We ran scalar-relativistic Hartree-Fock on a system of two uncharged Se atoms in free space (lowest-lying state found, measured from the free-atom dissociation limit) (remark: not checked against measurements) and found that its interatomic potential at 0.6 Å is 1056.1 eV, its interatomic potential at 0.7 Å is 584.4 eV, its interatomic potential at 0.8 Å is 340.8 eV, its interatomic potential at 0.9 Å is 210.8 eV, its interatomic potential at 1 Å is 136.0 eV and its interatomic potential at 1.1 Å is 89.46 eV. When a free pair of neutral hydrogen and gold atoms (lowest-lying state found, measured from the free-atom dissociation limit) is calculated with scalar-relativistic MP2 (remark: not checked against measurements), the interatomic potential at 0.07 Å is 8518.5 eV, the interatomic potential at 0.1 Å is 4843.9 eV, the interatomic potential at 0.125 Å is 3306.1 eV, the interatomic potential at 0.15 Å is 2356.7 eV, the interatomic potential at 0.2 Å is 1305.3 eV and the interatomic potential at 0.25 Å is 796.9 eV. We ran scalar-relativistic Hartree-Fock on a free pair of neutral nitrogen and argon atoms (lowest-lying state found, measured from the free-atom dissociation limit) (remark: not checked against measurements) and found that its interatomic potential at 0.35 Å is 864.8 eV, its interatomic potential at 0.4 Å is 624.2 eV, its interatomic potential at 0.45 Å is 467.8 eV, its interatomic potential at 0.5 Å is 361.6 eV, its interatomic potential at 0.6 Å is 223.6 eV and its interatomic potential at 0.7 Å is 132.8 eV. We ran scalar-relativistic PBE0 on a free pair of neutral carbon and zinc atoms (lowest-lying state found, measured from the free-atom dissociation limit) (remark: not checked against measurements) and found that its interatomic potential at 1.5 Å is 0.987 eV, its interatomic potential at 1.6 Å is -0.133 eV and its interatomic potential at 1.8 Å is -1.114 eV. We ran scalar-relativistic LDA on a free pair of neutral arsenic and lead atoms (lowest-lying state found, measured from the free-atom dissociation limit) (remark: not checked against measurements; lacks spin-orbit coupling, which matters here) and found that its interatomic potential at 1.8 Å is 2.770 eV, its interatomic potential at 2 Å is -1.491 eV and its interatomic potential at 2.2 Å is -3.043 eV. When an isolated pair of neutral Na and Y atoms (lowest electronic state found, relative to the separate atoms) is calculated with scalar-relativistic PBE0 (remark: not checked against measurements), the interatomic potential at 1.8 Å is 5.000 eV, the interatomic potential at 2 Å is 2.656 eV, the interatomic potential at 2.2 Å is 1.413 eV, the interatomic potential at 2.4 Å is 0.701 eV, the interatomic potential at 2.6 Å is 0.296 eV and the interatomic potential at 2.8 Å is 0.052 eV. We ran scalar-relativistic r2SCAN on a free pair of neutral barium and lead atoms (lowest-lying state found, measured from the free-atom dissociation limit) (remark: not checked against measurements) and found that its interatomic potential at 0.4 Å is 9525.5 eV, its interatomic potential at 0.45 Å is 6707.5 eV, its interatomic potential at 0.5 Å is 4880.1 eV, its interatomic potential at 0.6 Å is 2709.4 eV, its interatomic potential at 0.7 Å is 1579.0 eV and its interatomic potential at 0.8 Å is 971.3 eV. When a free pair of neutral potassium and bismuth atoms (lowest-lying state found, measured from the free-atom dissociation limit) is calculated with scalar-relativistic CCSD(T) (remark: not checked against measurements; lacks spin-orbit coupling, which matters here), the interatomic potential at 1.1 Å is 137.7 eV, the interatomic potential at 1.2 Å is 95.28 eV, the interatomic potential at 1.3 Å is 66.29 eV, the interatomic potential at 1.4 Å is 46.22 eV, the interatomic potential at 1.5 Å is 32.29 eV and the interatomic potential at 1.6 Å is 22.64 eV. We ran scalar-relativistic Hartree-Fock on an isolated pair of neutral Li and S atoms (lowest electronic state found, relative to the separate atoms) (remark: not checked against measurements) and found that its interatomic potential at 0.6 Å is 94.25 eV, its interatomic potential at 0.7 Å is 57.87 eV, its interatomic potential at 0.8 Å is 38.03 eV, its interatomic potential at 0.9 Å is 26.42 eV, its interatomic potential at 1 Å is 18.70 eV and its interatomic potential at 1.1 Å is 12.96 eV. When a free pair of neutral carbon and xenon atoms (lowest-lying state found, measured from the free-atom dissociation limit) is calculated with scalar-relativistic CCSD(T) (remark: not checked against measurements), the interatomic potential at 0.15 Å is 10575.4 eV, the interatomic potential at 0.2 Å is 6131.0 eV, the interatomic potential at 0.25 Å is 3803.3 eV, the interatomic potential at 0.3 Å is 2508.6 eV, the interatomic potential at 0.35 Å is 1751.7 eV and the interatomic potential at 0.4 Å is 1274.0 eV. We ran scalar-relativistic CCSD(T) on a free pair of neutral cesium and bismuth atoms (lowest-lying state found, measured from the free-atom dissociation limit) (remark: not checked against measurements) and found that its interatomic potential at 0.45 Å is 6738.2 eV, its interatomic potential at 0.5 Å is 4917.3 eV, its interatomic potential at 0.6 Å is 2752.6 eV, its interatomic potential at 0.7 Å is 1616.2 eV, its interatomic potential at 0.8 Å is 1002.9 eV and its interatomic potential at 0.9 Å is 637.5 eV. When an isolated pair of neutral Y and Mo atoms (lowest electronic state found, relative to the separate atoms) is calculated with scalar-relativistic Hartree-Fock (remark: not checked against measurements), the interatomic potential at 0.3 Å is 10001.4 eV, the interatomic potential at 0.35 Å is 6734.2 eV, the interatomic potential at 0.4 Å is 4791.2 eV, the interatomic potential at 0.45 Å is 3401.3 eV, the interatomic potential at 0.5 Å is 2430.8 eV and the interatomic potential at 0.6 Å is 1348.7 eV. We ran scalar-relativistic PBE0 on a free pair of neutral krypton and palladium atoms (lowest-lying state found, measured from the free-atom dissociation limit) (remark: not checked against measurements) and found that its interatomic potential at 0.7 Å is 810.5 eV, its interatomic potential at 0.8 Å is 500.1 eV, its interatomic potential at 0.9 Å is 306.5 eV, its interatomic potential at 1 Å is 188.1 eV, its interatomic potential at 1.1 Å is 117.2 eV and its interatomic potential at 1.2 Å is 74.22 eV. We ran scalar-relativistic r2SCAN on a free pair of neutral lanthanum and gold atoms (lowest-lying state found, measured from the free-atom dissociation limit) (remark: not checked against measurements) and found that its interatomic potential at 0.9 Å is 553.0 eV, its interatomic potential at 1 Å is 342.1 eV and its interatomic potential at 1.1 Å is 212.8 eV. We ran scalar-relativistic CCSD(T) on a free pair of neutral helium and lutetium atoms (lowest-lying state found, measured from the free-atom dissociation limit) (remark: not checked against measurements) and found that its interatomic potential at 0.35 Å is 647.4 eV, its interatomic potential at 0.4 Å is 456.9 eV, its interatomic potential at 0.45 Å is 329.5 eV, its interatomic potential at 0.5 Å is 241.5 eV, its interatomic potential at 0.6 Å is 136.0 eV and its interatomic potential at 0.7 Å is 81.69 eV. When a free pair of neutral fluorine and tin atoms (lowest-lying state found, measured from the free-atom dissociation limit) is calculated with scalar-relativistic LDA (remark: not checked against measurements), the interatomic potential at 0.2 Å is 8299.4 eV, the interatomic potential at 0.25 Å is 5106.9 eV, the interatomic potential at 0.3 Å is 3349.6 eV, the interatomic potential at 0.35 Å is 2325.1 eV, the interatomic potential at 0.4 Å is 1674.6 eV and the interatomic potential at 0.45 Å is 1219.6 eV. When a free pair of neutral iodine and xenon atoms (lowest-lying state found, measured from the free-atom dissociation limit) is calculated with scalar-relativistic CCSD(T) (remark: not checked against measurements), the interatomic potential at 1.4 Å is 83.40 eV, the interatomic potential at 1.5 Å is 59.86 eV, the interatomic potential at 1.6 Å is 43.08 eV, the interatomic potential at 1.8 Å is 22.84 eV, the interatomic potential at 2 Å is 12.20 eV and the interatomic potential at 2.2 Å is 6.353 eV. We ran scalar-relativistic Hartree-Fock on a free pair of neutral yttrium and xenon atoms (lowest-lying state found, measured from the free-atom dissociation limit) (remark: not checked against measurements) and found that its interatomic potential at 2.4 Å is 3.459 eV, its interatomic potential at 2.6 Å is 1.998 eV, its interatomic potential at 2.8 Å is 1.217 eV, its interatomic potential at 3 Å is 0.794 eV, its interatomic potential at 3.25 Å is 0.507 eV and its interatomic potential at 3.5 Å is 0.342 eV. We ran scalar-relativistic MP2 on a free pair of neutral rhodium and platinum atoms (lowest-lying state found, measured from the free-atom dissociation limit) (remark: not checked against measurements; lacks spin-orbit coupling, which matters here) and found that its interatomic potential at 1.1 Å is 155.5 eV, its interatomic potential at 1.2 Å is 96.14 eV, its interatomic potential at 1.3 Å is 59.62 eV, its interatomic potential at 1.4 Å is 35.52 eV, its interatomic potential at 1.5 Å is 20.25 eV and its interatomic potential at 1.6 Å is 10.66 eV. We ran scalar-relativistic PBE0 on a free pair of neutral sulfur and zinc atoms (lowest-lying state found, measured from the free-atom dissociation limit) (remark: not checked against measurements) and found that its interatomic potential at 1.1 Å is 40.77 eV, its interatomic potential at 1.2 Å is 25.89 eV, its interatomic potential at 1.3 Å is 15.95 eV, its interatomic potential at 1.4 Å is 9.288 eV, its interatomic potential at 1.5 Å is 4.889 eV and its interatomic potential at 1.6 Å is 2.056 eV. When a free pair of neutral technetium and indium atoms (lowest-lying state found, measured from the free-atom dissociation limit) is calculated with scalar-relativistic MP2 (remark: not checked against measurements), the interatomic potential at 0.9 Å is 359.1 eV, the interatomic potential at 1 Å is 228.7 eV, the interatomic potential at 1.1 Å is 149.4 eV, the interatomic potential at 1.2 Å is 98.21 eV, the interatomic potential at 1.3 Å is 64.63 eV and the interatomic potential at 1.4 Å is 42.62 eV. When a free pair of neutral vanadium and cesium atoms (lowest-lying state found, measured from the free-atom dissociation limit) is calculated with scalar-relativistic ωB97M-V (remark: not checked against measurements), the interatomic potential at 0.7 Å is 647.6 eV, the interatomic potential at 0.8 Å is 409.3 eV, the interatomic potential at 0.9 Å is 269.5 eV, the interatomic potential at 1 Å is 178.4 eV, the interatomic potential at 1.1 Å is 117.5 eV and the interatomic potential at 1.2 Å is 79.46 eV. We ran scalar-relativistic LDA on a free pair of neutral tantalum and iridium atoms (lowest-lying state found, measured from the free-atom dissociation limit) (remark: not checked against measurements; lacks spin-orbit coupling, which matters here) and found that its interatomic potential at 1.1 Å is 161.7 eV, its interatomic potential at 1.2 Å is 95.09 eV, its interatomic potential at 1.3 Å is 54.29 eV, its interatomic potential at 1.4 Å is 28.86 eV, its interatomic potential at 1.5 Å is 13.17 eV and its interatomic potential at 1.6 Å is 3.559 eV. We ran scalar-relativistic PBE0 on a free pair of neutral chlorine and rhodium atoms (lowest-lying state found, measured from the free-atom dissociation limit) (remark: not checked against measurements) and found that its interatomic potential at 2 Å is -3.023 eV.